DFT results

DFT-LDA run on elemental silicon-III(1 1 0) slab, hydrogen-terminated film, 9.4 Å thick finished: E_vac − E_CBM = 4.14 eV
GGA-PBEsol run on iridium (Ir), neutral O_i, simulation box of 27 atoms finished: D(E) averaged from about 0.4 eV below to about 0.4 eV above EF = 0.908 states/eV per atom
PBE+rVV10L run on 1T-titanium(IV) selenide [#164], atomically thin sheet, layer count 2 finished: E_vac − EF = 5.38 eV
RPBE run on CoNi2S4 [#70], Al_Co, site fraction 1/4 finished: D(E) averaged from about 0.4 eV below to about 0.4 eV above EF = 0.552 states/eV per atom
GGA-PBE run on L10 MnGa [P4/mmm], (110) surface, 13.4 Å film finished: γ_surf = 1.41 J/m²
EAM (force field) run on Fe3Co2 [#69] finished: volume = 11.5 Å^3/atom
rSCAN run on NiIr3 [#221] (remark: doubtful) finished: volume = 13.5 Å^3/atom
GGA-PBE run on GeSi8C3 [Cm], neutral C vacancy (site 2 of 3), 36-atom cell finished: maximum displacement of a host atom from its unrelaxed position = 0.563 Å
SevenNet-l3i5 (machine-learned potential) run on PdPtCd4Zn2 [Pmm2], neutral Zn vacancy (next to 8 Cd, 2 Pd and 2 Zn), 32-atom cell, from the pure elements finished: energy of formation = 0.05 eV
GGA-PBE run on TaNb2C3(10-10) slab [#164], film thickness 8.2 Å (remark: doubtful: it includes the strain energy of another functional's geometry) finished: γ_surf = 3.19 J/m²
r²SCAN run on TiTaNb2C4 [#99], neutral Va_Ti, simulation box of 32 atoms finished: D(E) averaged from about 0.4 eV below to about 0.4 eV above EF = 0.268 states/eV per atom
GGA-PBE run on ScTaGa2Si2(1 0 0) slab [#5], film thickness 8.9 Å finished: E_vac − EF = 4.20 eV